First-principles data

Calculations on WMo (space group Cmme) with DFT (PBEsol) yield a polycrystalline transverse sound velocity of 3.089 km s⁻¹ and a Debye temperature ΘD from the average sound velocity of 411.4 K.

With HSE06 hybrid DFT, we obtain for AgLaSb (space group P-6m2) a polycrystalline transverse sound velocity of 2.299 km s⁻¹ and a Debye temperature ΘD from the average sound velocity of 252.9 K.

Calculations on ordered MgZr₁.₅Ti₀.₅O₅ (space group Cm) with DFT (PBEsol) yield a polycrystalline transverse sound velocity of 3.772 km s⁻¹ and a Debye temperature ΘD from the average sound velocity of 537.1 K.

Calculations on TaMg₄PN₆ (space group Cm) with DFT (PBEsol) yield a polycrystalline transverse sound velocity of 3.773 km s⁻¹ and a Debye temperature ΘD from the average sound velocity of 546.9 K.

With DFT (PBEsol), we obtain for AgNi₃Co₂ (space group P4/mmm) a polycrystalline transverse sound velocity of 2.984 km s⁻¹ and a Debye temperature ΘD from the average sound velocity of 440.5 K.

Calculations on MgCdSeS (space group P1) with PET-MAD-S 1.6 (machine-learned potential) yield a polycrystalline transverse sound velocity of 1.960 km s⁻¹ and a Debye temperature ΘD from the average sound velocity of 224.6 K.

With DFT (PBEsol), we obtain for ordered LiAl₀.₅In₀.₅Se₀.₅S₁.₅ (space group P1) a polycrystalline transverse sound velocity of 2.369 km s⁻¹ and a Debye temperature ΘD from the average sound velocity of 282.8 K.

With r2SCAN meta-GGA, we obtain for MgAg2SiS4 (space group Pmn21) a polycrystalline transverse sound velocity of 2.118 km s⁻¹ and a Debye temperature ΘD from the average sound velocity of 255.1 K.